Simulation summary

[PBEsol ΔSCF on r2SCAN geometries] monoclinic zirconium dioxide, O_i–Cl_O complex, charge -1, on the O site with 3 Zr at 2.05 to 2.16 Å, atom: Zr with 6 O at 2.07 to 2.19 Å and 1 Cl at 2.49 Å, 2.3 Å from the defect (remark: such values missed their lab check, which had only other elements): ΔBE(Zr 3d) vs. defect-free bulk = -0.05 eV